Computed values

formula  case  functional  remark  result
β-gallium(III) oxide  tellurium atom occupying an oxygen lattice site (Te_O), on the O site with 3 Ga neighbours at a mean 1.91 Å, net spin 1 μB at charge +5 and 0 μB at charge +4  r²SCAN  it has rearranged away from the named sites; one charge is never the lowest (negative U); the same atoms are lower as another defect; an unsure charge correction; such values missed their lab check  PL band width W(0 K) for electron capture by the +5 state 0.49 eV
beta-silicon nitride  niobium atom occupying a silicon lattice site (Nb_Si), net spin 1 μB at charge 0 and 2 μB at charge -1  DD-r2SCAN  such values missed their lab check  PL band width W(0 K) for electron capture by the 0 state 0.53 eV; emission FWHM at 0 K for hole capture in charge state -1 0.53 eV